Computed values

## Hf2TiCN2 [P3m1], Ge substituting for C, 1 in 4
MACE-MPA-0 (machine-learned potential) results
substitution energy: 3.8 eV